Relaxed structures from a DFT study of perovskite SrZrO3 with 1 Ge for Zr in 8 formula units; stress-free

They can include metastable forms, forms that only their symmetry keeps from distorting, and reference structures, such as a clean host or a free molecule. Many lattices were held, and may come from another functional. Learned potentials proposed many of the starting structures, and made any amorphous part.

A crystal, started in the perovskite structure (GeSr8Zr7O24), relaxed in PBEsol with the lattice free:
{"group": "P-1", "cell": {"a": 8.106, "b": 8.112, "c": 8.119, "alpha": 89.81, "beta": 89.96, "gamma": 89.99}, "sites": [["Ge", "1e", 0.5, 0.5, 0], ["O", "2i", 0.0219, 0.5447, 0.2492], ["O", "2i", 0.0226, 0.2507, 0.0469], ["O", "2i", 0.0459, 0.0434, 0.7504], ["O", "2i", 0.049, 0.7495, 0.5392], ["O", "2i", 0.2506, 0.0349, 0.4448], ["O", "2i", 0.2508, 0.9701, 0.0417], ["O", "2i", 0.2508, 0.4463, 0.5129], ["O", "2i", 0.2612, 0.5172, 0.9777], ["O", "2i", 0.4505, 0.7493, 0.518], ["O", "2i", 0.4506, 0.0202, 0.7508], ["O", "2i", 0.4778, 0.2612, 0.019], ["O", "2i", 0.4799, 0.518, 0.2391], ["Sr", "2i", 0.2509, 0.756, 0.2632], ["Sr", "2i", 0.2551, 0.2678, 0.2482], ["Sr", "2i", 0.2553, 0.7597, 0.7666], ["Sr", "2i", 0.2573, 0.2658, 0.7658], ["Zr", "1a", 0, 0, 0], ["Zr", "1b", 0, 0, 0.5], ["Zr", "1c", 0, 0.5, 0], ["Zr", "1d", 0.5, 0, 0], ["Zr", "1f", 0.5, 0, 0.5], ["Zr", "1g", 0, 0.5, 0.5], ["Zr", "1h", 0.5, 0.5, 0.5]]}

A crystal, started in the perovskite structure (GeSr8Zr7O24), relaxed in r2SCAN+rVV10 with the lattice free:
{"group": "P-1", "cell": {"a": 8.124, "b": 8.128, "c": 8.134, "alpha": 89.98, "beta": 89.92, "gamma": 89.93}, "sites": [["Ge", "1e", 0.5, 0.5, 0], ["O", "2i", 0.0161, 0.2509, 0.0479], ["O", "2i", 0.0174, 0.5453, 0.2491], ["O", "2i", 0.0442, 0.0447, 0.7505], ["O", "2i", 0.0488, 0.7494, 0.5394], ["O", "2i", 0.2506, 0.0367, 0.4469], ["O", "2i", 0.2509, 0.9778, 0.0441], ["O", "2i", 0.251, 0.4477, 0.5099], ["O", "2i", 0.2619, 0.5134, 0.9833], ["O", "2i", 0.4504, 0.0133, 0.751], ["O", "2i", 0.451, 0.7492, 0.5104], ["O", "2i", 0.4831, 0.2619, 0.0121], ["O", "2i", 0.4849, 0.5109, 0.2382], ["Sr", "2i", 0.2506, 0.7542, 0.2592], ["Sr", "2i", 0.2553, 0.2654, 0.2449], ["Sr", "2i", 0.257, 0.7542, 0.7652], ["Sr", "2i", 0.2587, 0.2637, 0.762], ["Zr", "1a", 0, 0, 0], ["Zr", "1b", 0, 0, 0.5], ["Zr", "1c", 0, 0.5, 0], ["Zr", "1d", 0.5, 0, 0], ["Zr", "1f", 0.5, 0, 0.5], ["Zr", "1g", 0, 0.5, 0.5], ["Zr", "1h", 0.5, 0.5, 0.5]]}

A crystal, started in the perovskite structure (GeSr8Zr7O24), relaxed in LDA with the lattice free:
{"group": "P-1", "cell": {"a": 8.036, "b": 8.041, "c": 8.051, "alpha": 89.8, "beta": 89.93, "gamma": 89.96}, "sites": [["Ge", "1e", 0.5, 0.5, 0], ["O", "2i", 0.0224, 0.5467, 0.2492], ["O", "2i", 0.0234, 0.2507, 0.049], ["O", "2i", 0.0477, 0.0446, 0.7504], ["O", "2i", 0.0509, 0.7494, 0.5404], ["O", "2i", 0.2506, 0.0353, 0.4422], ["O", "2i", 0.2507, 0.9688, 0.043], ["O", "2i", 0.2508, 0.4438, 0.5128], ["O", "2i", 0.2615, 0.5176, 0.9775], ["O", "2i", 0.4484, 0.7493, 0.5196], ["O", "2i", 0.4486, 0.0217, 0.7508], ["O", "2i", 0.4773, 0.2615, 0.02], ["O", "2i", 0.4795, 0.5192, 0.2388], ["Sr", "2i", 0.2511, 0.7564, 0.2644], ["Sr", "2i", 0.2553, 0.761, 0.7679], ["Sr", "2i", 0.2555, 0.2687, 0.2482], ["Sr", "2i", 0.2573, 0.267, 0.7669], ["Zr", "1a", 0, 0, 0], ["Zr", "1b", 0, 0, 0.5], ["Zr", "1c", 0, 0.5, 0], ["Zr", "1d", 0.5, 0, 0], ["Zr", "1f", 0.5, 0, 0.5], ["Zr", "1g", 0, 0.5, 0.5], ["Zr", "1h", 0.5, 0.5, 0.5]]}
